C15 Co$_{2}$Yb, neutral cobalt on the ytterbium site, 24-atom supercell / TM (remark: 4f moments left out) / density of states within about 0.4 eV of the Fermi level: 1.076 states/eV per atom / spin polarisation near the Fermi level: -67.82 % / net spin moment of the cell: 23.64 μB / largest spin moment on one atom: 1.832 μB
fluorite-type NiSi$_{2}$, sodium substitutional on nickel, 1 out of 8 / rMS-RPBEl / density of states within about 0.4 eV of the Fermi level: 0.269 states/eV per atom
cubic Cu4 In1 Tb1 [F4̄3m, #216] / PBEsol+SOC / density of states within about 0.4 eV of the Fermi level: 1.097 states/eV per atom / largest spin moment on one atom: 5.685 μB / largest orbital moment on one atom, in size: 1.787 μB
RuVW, slab model of the (100) surface, ~8 Å thick, outermost Ru replaced by Ni / DFT-PBEsol / work function: 3.86 eV